Simulation summary

compound	space group	case	theory	result
TiN	Fm-3m	Cr on Ti's site	r²SCAN	Bader charge of Cr 1.55 e; magnetic moment of Cr 2.32 μB; shortest Cr-N distance 2.09 Å
Ti3SiC2 (titanium carbosilicide)	P63/mmc, #194	migration of the Cr interstitial	r²SCAN	Bader charge of Cr (in the lowest state) -0.25 e; magnetic moment of Cr (in the lowest state) 0.92 μB; relaxation volume (in the lowest state) 10.8 Å³; shortest Cr-Si distance (in the lowest state) 2.24 Å; shortest Cr-Ti distance (in the lowest state) 2.52 Å